MACE-MPA-0 (machine-learned potential) run on Mn6InGeC2 (P4/mmm) finished: Hill shear modulus = 77.17 GPa, isotropic Young's modulus in the Voigt–Reuss–Hill (VRH) scheme = 194.3 GPa, C11 = 251.7 GPa, C12 = 79.21 GPa, C13 = 73.82 GPa, C33 = 250.9 GPa
DFT-PBEsol run on CaAgAs (P63/mmc) finished: Hill shear modulus = 32.89 GPa, isotropic Young's modulus in the Voigt–Reuss–Hill (VRH) scheme = 83.65 GPa, C11 = 144.1 GPa, C12 = 71.50 GPa, C13 = 28.22 GPa, C33 = 67.09 GPa
DFT-PBE run on Sc4AlN5 (C2/m) finished: Hill shear modulus = 148.1 GPa, isotropic Young's modulus in the Voigt–Reuss–Hill (VRH) scheme = 357.3 GPa, ν_VRH = 0.206, polycrystalline longitudinal elastic wave velocity vl = 9.755 km s⁻¹, S-wave velocity of the polycrystalline material = 5.933 km s⁻¹
PET-OMat-S (machine-learned potential) run on TaC (tantalum monocarbide) (F-43m) finished: Hill shear modulus = 57.51 GPa, isotropic Young's modulus in the Voigt–Reuss–Hill (VRH) scheme = 158.7 GPa, C11 = 280.4 GPa, C12 = 189.1 GPa, C44 = 67.11 GPa; vs observed: TaC (B1, Fm-3m): shear modulus = 220 GPa (300 K); TaC (Fm-3m): Young's modulus = 560 GPa
PET-MAD-S 1.6+D3(BJ) (machine-learned potential) run on HgGa2S4 (mercury thiogallate) (Aem2) finished: Hill shear modulus = 22.98 GPa, isotropic Young's modulus in the Voigt–Reuss–Hill (VRH) scheme = 58.70 GPa, highest Γ-point phonon frequency of the simulation cell = 375.2 1/cm, ΔE vs. I-4 order = 26.25 meV atom⁻¹, ν_VRH = 0.277, polycrystalline longitudinal elastic wave velocity vl = 3.870 km s⁻¹
PET-OMAD-S (machine-learned potential) run on ScInAl2N4 (P3m1) finished: Hill shear modulus = 64.68 GPa, isotropic Young's modulus in the Voigt–Reuss–Hill (VRH) scheme = 171.2 GPa, C11 = 260.1 GPa, C12 = 113.5 GPa, C13 = 111.2 GPa, C33 = 264.7 GPa
SevenNet-l3i5 (machine-learned potential) run on MnCoB2 (P21/m) finished: Hill shear modulus = 109.1 GPa, isotropic Young's modulus in the Voigt–Reuss–Hill (VRH) scheme = 287.9 GPa, ν_VRH = 0.319, polycrystalline longitudinal elastic wave velocity vl = 7.662 km s⁻¹, S-wave velocity of the polycrystalline material = 3.949 km s⁻¹, Debye temperature from elastic wave velocities = 657.1 K
PET-OMat-S (machine-learned potential) run on ZrTi2Mo2N5 (C2/m) finished: Hill shear modulus = 91.10 GPa, isotropic Young's modulus in the Voigt–Reuss–Hill (VRH) scheme = 245.0 GPa, ν_VRH = 0.345, polycrystalline longitudinal elastic wave velocity vl = 7.325 km s⁻¹, S-wave velocity of the polycrystalline material = 3.564 km s⁻¹, Debye temperature from elastic wave velocities = 546.3 K